First-principles data

Crystal & Case & Method & Remark & Result \\
\hline
gaseous AlFBr⁻ & singlet, anion of: bromofluoroaluminium & ωB97X-D3(BJ) & - & Hirshfeld charge on the Al atom -0.13 e; Hirshfeld charge on the F atom -0.40 e; Hirshfeld charge on the Br atom -0.48 e \\
gaseous AlHBr2⁺ & doublet, cation of: dibromohydridoaluminium & ωB97X-D3(BJ) & - & Hirshfeld charge on the Al atom 0.69 e; Hirshfeld charge on the H atom -0.06 e; Hirshfeld charge on each Br atom 0.18 e; Hirshfeld spin population on the Al atom 0.01; Hirshfeld spin population on the H atom 0.00; Hirshfeld spin population on each Br atom 0.50 \\
gaseous AlO2⁺ & singlet, rearranged, cation of: aluminium dioxide & ωB97X-D3(BJ) & a ground state's spin is unsure & Hirshfeld charge on the Al atom 1.05 e; Hirshfeld charge on each O atom -0.02 e \\
gaseous AlCl2(NC4H8)⁺ & doublet, cation of: dichloro(pyrrolidino)aluminium & ωB97X-D3(BJ) & - & Hirshfeld charge on the Al atom 0.66 e; Hirshfeld charge on each Cl atom -0.10 e; Hirshfeld charge on the pyrrolidino ligand 0.55 e; Hirshfeld spin population on the Al atom 0.05; Hirshfeld spin population on each Cl atom 0.00; Hirshfeld spin population on the pyrrolidino ligand 0.95 \\
gaseous AlCl(NHMe)⁺ & singlet, cation of: chloro(methylamido)aluminium & ωB97X-D3(BJ) & - & Hirshfeld charge on the Al atom 0.97 e; Hirshfeld charge on the Cl atom -0.01 e; Hirshfeld charge on the methylamido ligand 0.04 e \\
gaseous Al(O2CH)2 & name: bis(formato)aluminium & ωB97X-D3(BJ) & - & Hirshfeld charge on the Al atom 0.41 e; Hirshfeld charge on each formato ligand -0.20 e; Hirshfeld spin population on the Al atom 0.81; Hirshfeld spin population on each formato ligand 0.10 \\
gaseous AlH2Cl⁻ & doublet, anion of: chlorodihydridoaluminium & ωB97X-D3(BJ) & - & Hirshfeld charge on the Al atom -0.11 e; Hirshfeld charge on each H atom -0.24 e; Hirshfeld charge on the Cl atom -0.41 e; Hirshfeld spin population on the Al atom 0.82; Hirshfeld spin population on each H atom 0.06; Hirshfeld spin population on the Cl atom 0.07 \\
gaseous AlFBr⁺ & singlet, cation of: bromofluoroaluminium & ωB97X-D3(BJ) & - & Hirshfeld charge on the Al atom 1.08 e; Hirshfeld charge on the F atom -0.20 e; Hirshfeld charge on the Br atom 0.12 e \\
gaseous AlBr2 & name: aluminium dibromide & ωB97X-D3(BJ) & - & Hirshfeld charge on the Al atom 0.36 e; Hirshfeld charge on each Br atom -0.18 e; Hirshfeld spin population on the Al atom 0.75; Hirshfeld spin population on each Br atom 0.12 \\
gaseous AlMe2(NEtMe)⁻ & doublet, anion of: (ethylmethylamido)dimethylaluminium & ωB97X-D3(BJ) & the ion is at best metastable & Hirshfeld charge on the Al atom 0.08 e; Hirshfeld charge on each methyl ligand -0.34 e; Hirshfeld charge on the ethylmethylamido ligand -0.40 e; Hirshfeld spin population on the Al atom 0.72; Hirshfeld spin population on each methyl ligand 0.09; Hirshfeld spin population on the ethylmethylamido ligand 0.10 \\
gaseous AlMe(OH2)⁻ & doublet, in loosely held pieces, anion of: aqua(methyl)aluminium & ωB97X-D3(BJ) & more diffuse functions might bind the anion more; the ion is at best metastable & Hirshfeld charge on the Al atom -0.44 e; Hirshfeld spin population on the Al atom 0.86 \\
gaseous AlH2Me⁺ & doublet, cation of: dihydrido(methyl)aluminium & ωB97X-D3(BJ) & - & Hirshfeld charge on the Al atom 0.81 e; Hirshfeld charge on each lone H on the central Al -0.07 e; Hirshfeld charge on the methyl ligand 0.33 e; Hirshfeld spin population on the Al atom 0.17; Hirshfeld spin population on each lone H on the central Al 0.06; Hirshfeld spin population on the methyl ligand 0.74 \\
gaseous AlH2Ph⁻ & doublet, anion of: dihydrido(phenyl)aluminium & ωB97X-D3(BJ) & - & Hirshfeld charge on the Al atom -0.05 e; Hirshfeld charge on each lone H on the central Al -0.23 e; Hirshfeld charge on the phenyl ligand -0.48 e; Hirshfeld spin population on the Al atom 0.78; Hirshfeld spin population on each lone H on the central Al 0.04; Hirshfeld spin population on the phenyl ligand 0.14 \\
gaseous AlMe2(hfac)⁻ & doublet, anion of: (hexafluoroacetylacetonato)dimethylaluminium & ωB97X-D3(BJ) & - & Hirshfeld charge on the Al atom 0.53 e; Hirshfeld charge on each methyl ligand -0.29 e; Hirshfeld charge on the hexafluoroacetylacetonato ligand -0.95 e; Hirshfeld spin population on the Al atom 0.02; Hirshfeld spin population on each methyl ligand 0; Hirshfeld spin population on the hexafluoroacetylacetonato ligand 0.98 \\
gaseous AlCl2(OEt)⁻ & doublet, anion of: dichloro(ethoxo)aluminium & ωB97X-D3(BJ) & - & Hirshfeld charge on the Al atom 0.16 e; Hirshfeld charge on each Cl atom -0.36 e; Hirshfeld charge on the ethoxo ligand -0.43 e; Hirshfeld spin population on the Al atom 0.79; Hirshfeld spin population on each Cl atom 0.07; Hirshfeld spin population on the ethoxo ligand 0.06 \\
gaseous AlF(OH)2 & name: fluorodihydroxoaluminium & ωB97X-D3(BJ) & - & Hirshfeld charge on the Al atom 0.76 e; Hirshfeld charge on the F atom -0.30 e; Hirshfeld charge on each hydroxo ligand -0.23 e \\
gaseous AlCpMe2⁻ & doublet, rearranged, anion of: (cyclopentadienyl)dimethylaluminium & ωB97X-D3(BJ) & the ion is at best metastable & Hirshfeld charge on the Al atom 0.16 e; Hirshfeld spin population on the Al atom 0.71 \\
gaseous AlCpCl2 & name: dichloro(cyclopentadienyl)aluminium & ωB97X-D3(BJ) & - & Hirshfeld charge on the Al atom 0.46 e; Hirshfeld charge on the cyclopentadienyl ligand 0.05 e; Hirshfeld charge on each Cl atom -0.25 e \\
gaseous Al(NH2)2 & name: diamidoaluminium & ωB97X-D3(BJ) & - & Hirshfeld charge on the Al atom 0.40 e; Hirshfeld charge on each amido ligand -0.20 e; Hirshfeld spin population on the Al atom 0.85; Hirshfeld spin population on each amido ligand 0.07 \\
gaseous AlCl(NMe3)⁺ & doublet, cation of: chloro(trimethylamine)aluminium & ωB97X-D3(BJ) & - & Hirshfeld charge on the Al atom 0.58 e; Hirshfeld charge on the Cl atom -0.12 e; Hirshfeld charge on the trimethylamine ligand 0.54 e; Hirshfeld spin population on the Al atom 0.79; Hirshfeld spin population on the Cl atom 0.09; Hirshfeld spin population on the trimethylamine ligand 0.12 \\
gaseous AlMe2(CH2tBu)⁻ & doublet, anion of: dimethyl(neopentyl)aluminium & ωB97X-D3(BJ) & the ion is at best metastable & Hirshfeld charge on the Al atom 0.11 e; Hirshfeld charge on each methyl ligand -0.35 e; Hirshfeld charge on the neopentyl ligand -0.41 e; Hirshfeld spin population on the Al atom 0.70; Hirshfeld spin population on each methyl ligand 0.08; Hirshfeld spin population on the neopentyl ligand 0.15 \\
gaseous AlCl2(dmae)⁺ & doublet, cation of: dichloro(2-dimethylaminoethoxo)aluminium & ωB97X-D3(BJ) & - & Hirshfeld charge on the Al atom 0.49 e; Hirshfeld charge on each Cl atom -0.14 e; Hirshfeld charge on the 2-dimethylaminoethoxo ligand 0.79 e; Hirshfeld spin population on the Al atom 0.01; lowest Hirshfeld spin population on one Cl atom 0.01; highest Hirshfeld spin population on one Cl atom 0.05 \\
gaseous AlH(SiMe3)⁺ & singlet, cation of: hydrido(trimethylsilyl)aluminium & ωB97X-D3(BJ) & - & Hirshfeld charge on the Al atom 0.77 e; Hirshfeld charge on the lone H on the central Al -0.10 e; Hirshfeld charge on the trimethylsilyl ligand 0.33 e \\
gaseous AlMe2(NHtBu)⁺ & doublet, cation of: (tert-butylamido)dimethylaluminium & ωB97X-D3(BJ) & - & Hirshfeld charge on the Al atom 0.65 e; Hirshfeld charge on each methyl ligand -0.09 e; Hirshfeld charge on the tert-butylamido ligand 0.54 e; Hirshfeld spin population on the Al atom 0.03; Hirshfeld spin population on each methyl ligand 0.03; Hirshfeld spin population on the tert-butylamido ligand 0.92 \\
gaseous AlH3(NCMe)⁻ & doublet, anion of: (acetonitrile)trihydridoaluminium & ωB97X-D3(BJ) & - & Hirshfeld charge on the Al atom 0.20 e; Hirshfeld charge on each lone H on the central Al -0.24 e; Hirshfeld charge on the acetonitrile ligand -0.48 e; Hirshfeld spin population on the Al atom 0.05; Hirshfeld spin population on each lone H on the central Al 0.01; Hirshfeld spin population on the acetonitrile ligand 0.94 \\
gaseous AlF2I⁺ & doublet, cation of: difluoroiodoaluminium & ωB97X-D3(BJ) & - & Hirshfeld charge on the Al atom 0.88 e; Hirshfeld charge on each F atom -0.24 e; Hirshfeld charge on the I atom 0.59 e; Hirshfeld spin population on the Al atom 0.03; Hirshfeld spin population on each F atom 0.01; Hirshfeld spin population on the I atom 0.96 \\
gaseous AlH2Ph⁺ & doublet, cation of: dihydrido(phenyl)aluminium & ωB97X-D3(BJ) & - & Hirshfeld charge on the Al atom 0.64 e; Hirshfeld charge on each lone H on the central Al -0.12 e; Hirshfeld charge on the phenyl ligand 0.60 e; Hirshfeld spin population on the Al atom 0.06; Hirshfeld spin population on each lone H on the central Al 0; Hirshfeld spin population on the phenyl ligand 0.93 \\
gaseous AlH(tBu)⁻ & singlet, anion of: (tert-butyl)hydridoaluminium & ωB97X-D3(BJ) & - & Hirshfeld charge on the Al atom -0.25 e; Hirshfeld charge on the lone H on the central Al -0.26 e; Hirshfeld charge on the tert-butyl ligand -0.49 e \\
gaseous AlH3(CO) & name: carbonyltrihydridoaluminium & ωB97X-D3(BJ) & - & Hirshfeld charge on the Al atom 0.31 e; Hirshfeld charge on each H atom -0.17 e; Hirshfeld charge on the carbonyl ligand 0.19 e \\
gaseous AlH2(iBu)⁻ & doublet, anion of: dihydrido(isobutyl)aluminium & ωB97X-D3(BJ) & - & Hirshfeld charge on the Al atom -0.09 e; Hirshfeld charge on each lone H on the central Al -0.24 e; Hirshfeld charge on the isobutyl ligand -0.42 e; Hirshfeld spin population on the Al atom 0.80; Hirshfeld spin population on each lone H on the central Al 0.04; Hirshfeld spin population on the isobutyl ligand 0.12 \\
gaseous Al(OH)2⁺ & singlet, cation of: dihydroxoaluminium & ωB97X-D3(BJ) & a structure keeps a stray imaginary mode & Hirshfeld charge on the Al atom 1.20 e; Hirshfeld charge on each hydroxo ligand -0.10 e \\
gaseous Al(O2CH) & name: (formato)aluminium & ωB97X-D3(BJ) & - & Hirshfeld charge on the Al atom 0.27 e; Hirshfeld charge on the formato ligand -0.27 e \\